cubic TaInSr2O6 [Fm-3m] by HSE06 → net magnetic moment 0.0 μB per atom
orthorhombic V2SiO5 [Fddd] by r²SCAN+U → largest atomic moment 1.48 μB, magnetisation 0.00 T, lead of parallel spins over the best other order -101.4 meV per magnetic atom